Formula	Symmetry	System	Theory	Result
BeAg2I4	I-42m	(101) surface, 16.7 Å film	SCAN+rVV10	EA 3.32 eV
Ni3W	Pm-3m	-	PBEsol	mean density of states in a window of roughly ±0.4 eV centred on EF 1.483 states/eV per atom; DOS spin polarization near EF 20.29 %; max. atomic spin moment ms 0.603 Bohr magnetons; E_MCA (positive: easy axis, negative: easy plane) 0.000 meV atom⁻¹; E_MCA/V (easy axis positive) 0.000 MJ/m³; orbital part of the moment on the most strongly magnetic element -0.097 Bohr magnetons
In3Ga2AsSb4	Cm	-	PBEsol	Hill-averaged shear modulus GH 25.16 GPa; modulus of elasticity (Hill average) 64.28 GPa; Poisson's ratio νH in the Hill approximation 0.277; estimated Vickers hardness (empirical correlation) 3.799 GPa; longitudinal wave speed cL in a polycrystal 3.803 km s⁻¹; S-wave velocity of the polycrystalline material 2.111 km s⁻¹
SrMoW5S8	P1	-	PBEsol	mean density of states in a window of roughly ±0.4 eV centred on EF 0.517 states/eV per atom; alloy formation enthalpy from the R-3 parent compounds SrMo6S8 and SrW6S8 -2.921 meV atom⁻¹